When orthorhombic RbMnZrF7 in Cmcm is calculated with r2SCAN+U, the gap slope with pressure is -62.8 meV/GPa, the calculated gap slope with log volume is 4.11 eV, the calculated least direct gap slope with log volume is 4.32 eV, the log moment slope with log volume is 0.01 and the hydrostatic bulk modulus is 65.4 GPa. When Y3As2Se in Immm is calculated with r2SCAN, the nearest neighbours (Y–As) is 2.86 Å and the nearest neighbours (Y–Se) is 2.90 Å. We ran r2SCAN shifted to the HSE06 gap + SOC on monoclinic PbGaBrCl4 in C2/m and found that its refractive index at 589 nm (along b) is 1.85, its refractive index at 589 nm (at 27° from a) is 1.91 and its refractive index at 589 nm (at 50° from c) is 1.95. When Fr2U2S5 in Cmce is calculated with r2SCAN+rVV10, the sizes of spin moments (with spin-orbit coupling, U) is 1.73 μB. When tetragonal AcPaSi2O8 in I-4m2 is calculated with r2SCAN, the energy above hull is 75 meV/atom, the cohesive energy is 6.91 eV/atom, the density is 6.54 g/cm³ and the formation energy with spin-orbit coupling is -3.418 eV/atom. When Ta2Cr3Ga in R-3m is calculated with r2SCAN, the states at Fermi level with spin-orbit coupling is 0.60 per eV per atom. When monoclinic PdAu4Zn in C2/m is calculated with r2SCAN, the shear modulus is 20.6 GPa, the Young's modulus is 59.2 GPa, the Poisson ratio is 0.44, the density is 16.1 g/cm³, the hydrostatic bulk modulus is 152 GPa and the universal anisotropy index is 3.9. We ran r2SCAN on tetragonal Na3WO4Cl in P4/nmm and found that its mean Bader charge (Na) is 0.89 e, its mean Bader charge (W) is 2.92 e, its mean Bader charge (O) is -1.18 e and its mean Bader charge (Cl) is -0.86 e. When trigonal Nb2V4W3 in P-3m1 is calculated with r2SCAN, the formation energy is 0.0 eV per atom. We ran r2SCAN on orthorhombic Y4CoNi3 in Pmm2 and found that its states at the Fermi level per eV per atom of its element (Y 4d) is 0.71, its states at the Fermi level per eV per atom of its element (Co 3d) is 0.54 and its states at the Fermi level per eV per atom of its element (Ni 3d) is 0.37. When orthorhombic SrCe2ZnN4 in Cmcm is calculated with r2SCAN, the energy above hull is 0.0 meV/atom, the cohesive energy is 5.04 eV/atom and the density is 6.52 g/cm³. We ran r2SCAN+rVV10 on monoclinic C10H19Cl2N5O2 in P21 and found that its electron density of states mass is 10 m_e, its effective density of conduction states at 300 K is 7.9e+20 per cm³, its distance to the next conduction band is 0.05 eV, its hole mass is 18 m_e, its hole density of states mass is 13 m_e and its effective density of valence states at 300 K is 1.1e+21 per cm³. We ran r2SCAN on tetragonal Sc2TiAs3 in I4/mmm and found that its magnetic moment is 0.0 μB per atom. We ran r2SCAN + SOC on CrPd3Au2 in Cmmm and found that its magnetic anisotropy constant is 1.06 MJ/m³ and its magnetic anisotropy energy is 0.62 meV per magnetic atom. We ran r2SCAN+U on triclinic CrSi4O10 in P-1 and found that its other spins edge below the valence band top is 1.00 eV and its other spins edge above the conduction band bottom is 1.18 eV. When tetragonal Y2Ir5GaB2 in P4/mbm is calculated with r2SCAN, the states at the Fermi level is 0.21 per eV per atom. We ran r2SCAN+rVV10 on tetragonal K2Yb2BiAs in P4mm and found that its band centre from the valence band top (filled shells, Bi 6s) is -10.83 eV, its electrons per atom (filled shells, Bi 6p) is 4.1, its band centre from the valence band top (filled shells, Bi 6p) is -2.21 eV, its electrons per atom (filled shells, As 4s) is 1.5, its band centre from the valence band top (filled shells, As 4s) is -10.62 eV and its electrons per atom (filled shells, As 4p) is 4.1. We ran r2SCAN+rVV10 on triclinic C16H6AuCuF10N2 in P1 and found that its nearest neighbours (C–H) is 1.09 Å, its nearest neighbours (C–N) is 1.15 Å, its nearest neighbours (C–F) is 1.34 Å, its nearest neighbours (C–C) is 1.38 Å, its nearest neighbours (Cu–N) is 1.82 Å and its nearest neighbours (Au–C) is 2.05 Å. We ran r2SCAN on orthorhombic Ni2InGa5 in Immm and found that its field gradient Vzz (Ni) is -1.03 ×10²¹ V/m², its field gradient's asymmetry (Ni) is 0.54, its quadrupole coupling size (Ni) is 4.04 MHz, its highest NQR line (Ni) is 2.12 MHz, its field gradient Vzz (In) is 23.6 ×10²¹ V/m² and its field gradient's asymmetry (In) is 0.14. We ran r2SCAN on Pd7Zn in Fm-3m and found that its permittivity at 633 nm (ε1) is -15 and its permittivity at 633 nm (ε2) is 16. We ran r2SCAN+rVV10 shifted to the HSE06 gap on Cs2InI5 in I4mm and found that its refractive index at long wavelengths is 1.93, its electronic permittivity is 3.72, its refractive index at 589 nm is 2.04, its birefringence at long wavelengths is 0.089, its birefringence at 589 nm is 0.133 and its onset of direct absorption at 1 per μm is 2.53 eV. We ran r2SCAN on monoclinic Sr3Pd2As4 in C2/m and found that its interband ε2 (3 eV) is 9.7 and its interband ε2 (5 eV) is 5.6. When rhombohedral La4InGa3 in R-3m is calculated with r2SCAN, the interband ε2 (3 eV) is 10 and the interband ε2 (5 eV) is 6.8. When monoclinic KIn2CrCl6 in P21/c is calculated with HSE06, the sizes of the largest moments within atomic spheres (Cr) is 2.76 μB. When rhombohedral Rb3Na3CaBr8 in R-3m is calculated with r2SCAN+rVV10, the formation energy is -2.0 eV per atom. When orthorhombic KTa3O6(TeO3)2 in Pbcm is calculated with r2SCAN shifted to the HSE06 gap, the onset of direct absorption at 1 per μm is 4.87 eV, the calculated onset above band gap is 0.47 eV, the onset of direct absorption at 10 per μm is 5.25 eV, the direct absorption at 589 nm is 0.00 per μm and the efficiency of an ideal solar cell 0.5 μm thick by direct absorption is 0.0 %. When monoclinic C12H12I2N2Zn in C2/c is calculated with r2SCAN+rVV10, the electron density of states mass is 13 m_e, the effective density of conduction states at 300 K is 1.2e+21 per cm³, the distance to the next conduction band is 0.00 eV, the hole mass is 3.3 m_e, the hole density of states mass is 5.2 m_e and the effective density of valence states at 300 K is 3e+20 per cm³. When monoclinic Au8InSi2 in C2/m is calculated with r2SCAN, the reflectance (450 nm) is 63 %, the reflectance (550 nm) is 68 %, the reflectance (633 nm) is 68 % and the reflectance (650 nm) is 69 %. We ran r2SCAN+U on orthorhombic FrTiVF6 in Imma and found that its electron effective mass is 6.70 electron masses. We ran r2SCAN+U shifted to the HSE06 gap on tetragonal NiScTeO6 in P42nm and found that its refractive index at 589 nm (across c) is 2.76 and its refractive index at 589 nm (along c) is 3.15. We ran r2SCAN+U+rVV10 shifted to the HSE06 gap on monoclinic Mn2Sb3O6Cl in P2/c and found that its refractive index at long wavelengths is 2.07, its electronic permittivity is 4.29, its refractive index at 589 nm is 2.14, its birefringence at long wavelengths is 0.040, its birefringence at 589 nm is 0.046 and its Abbe number is 20. When orthorhombic Tl2AgCuS2 in Ibam is calculated with r2SCAN+rVV10, the nearest neighbours (Cu–S) is 2.41 Å, the nearest neighbours (Ag–S) is 2.65 Å and the nearest neighbours (Tl–S) is 3.01 Å.